Simulation summary

According to DFT-HSE06, SrCd₃O₄ in R3̄c, #167 has a total magnetic moment per atom of 0.00 μ_B/atom.